Computed values

Formula	Case	Functional	Average lateral strain [%]
CaCu5-type Co5La	-0.5% [1-100] uniaxial strain	DFT-PBEsol	0.184